[HSE] ZnSrAsF in P4/nmm, substitutional O impurity at the F site (O_F): (−1/0) CTL above the VBM = 0.04 eV, (−1/0) CTL below the CBM = 1.46 eV
[r²SCAN] CuCdVO4 in Cmcm, (100) surface, ending in O over CuCdVO2: γ_surf = 0.67 J m⁻²
[r2SCAN+U] Y0.875Ca0.125TiO3 in Pnma, random alloy: V/N = 11.6 Å^3/atom
[r²SCAN] GaPd2Ca2 in C2/c, (110) surface, outermost layer Ca, subsurface Pd: scalar surface stress ½ Tr f (positive if tensile) = 1.1 N/m
[r2SCAN+rVV10 with HSE06 band edges] TaAg3S4 in P-43m, substitutional P impurity at the S site (P_S): ZPL energy for electron capture by the 0 charge state = 1.70 eV, reorganisation energy λ for electron capture by a centre of charge 0 = 0.07 eV, emission peak energy for radiative electron capture in charge state 0 = 1.63 eV, emission bandwidth at 300 K for electron capture by a center of charge 0 = 0.15 eV
[r²SCAN] Ga3PtNb2 in P6_3/mmc, (10-10) surface, outermost layer Nb2Ga, subsurface 2 Ga: γ_surf = 1.74 J m⁻²
[r2SCAN with HSE06 band edges] ErKO2 in R-3m, K monovacancy (V_K) (remark: further charges may be stable): emission bandwidth at 300 K for electron capture by a center of charge 0 = 0.59 eV
[r²SCAN] defect chalcopyrite Ga2MnS4, (100) surface, outermost layer a half layer of S, subsurface a half layer of S and MnGa2: outward relaxation of surface S atoms relative to the slab center = 0.14 angstrom
[r2SCAN+rVV10] Eu4OBr6 in P6_3mc, (10-10) surface, outermost layer Br, subsurface 2 Br: local moment on the europium atoms nearest the surface = 6.68 Bohr magnetons
[r²SCAN] NbSbO4 in Pna2_1, electron trapped by its own lattice distortion: EST = 0.38 eV, level position below the CBM = 0.93 eV, lattice deformation energy = 0.55 eV, migration barrier = 0.06 eV
[r2SCAN with HSE06 band edges] ZnAl2S4 in Fd-3m, Mg on Al's site (remark: further charges may be stable): number of unpaired electrons in the 0 charge state = 1, number of unpaired electrons in the -1 charge state = 0.00
[r2SCAN+rVV10] GaCdSbS in R3m, electron trapped by its own lattice distortion (remark: no self-trapped carrier was found): EST = 0.00 eV